Within rev-vdW-DF2//r2SCAN+rVV10, bis(ethylcyclopentadienyl)ruthenium adsorbed on a full inhibitor layer of HCOOH (bound by HCOOH + OH* → CHO2* + H2O; 1.4 per nm²), less one molecule per cell, on methylated amorphous SiO2 (a model of SiOCH), with 2.8 Si-CH3 and 1.4 OH per nm² (1.45 nm² cell) (remark: not checked against measurements; one patch of a glass that a learned potential made; the slab may have a lower form) is found to have a molecular adsorption energy (negative if bound) of -0.59 eV.

Trichloro(cyclopentadienyl)hafnium adsorbed on a full inhibitor layer of butanethiol (bound by BuSH → C4H9S* + ½ H2; 5.7 per nm²) on pristine Ru(0001) (A = 1.57 nm² per cell) was studied in rev-vdW-DF2//r2SCAN+rVV10 (remark: not checked against measurements), where its molecular adsorption energy (negative if bound) equals -0.44 eV.

(1,3-cyclohexadiene)(p-cymene)ruthenium adsorbed on NH2/NH-terminated amorphous Si3N4 (4.3 NH2/nm², 4.3 NH/nm²) (A = 1.16 nm² per cell) was studied in r2SCAN+rVV10 (remark: not checked against measurements; one patch of a glass that a learned potential made; the slab has a lower form), where its molecular adsorption energy (negative if bound) equals -1.03 eV.